With optB88-vdW//r2SCAN+rVV10, we obtain for the reaction O-H* + Hf(OtBu)4 → O-Hf(OtBu)3* + tBuOH (Hf(OtBu)4 = tetrakis(tert-butoxo)hafnium) on hydroxylated m-ZrO2(-111) surface (4.5 bridging OH/nm²) (slab cell with a surface area of 1.33 nm²) (remark: not checked against measurements) a ΔE_r for forming the adsorbed products from the non-interacting reactants of -2.26 eV, a reaction energy including product desorption, relative to the separated reactants of -1.57 eV, a reaction energy from the separated reactants to the separated products, with the surface annealed of -1.75 eV and a gaseous product desorption energy of 0.70 eV.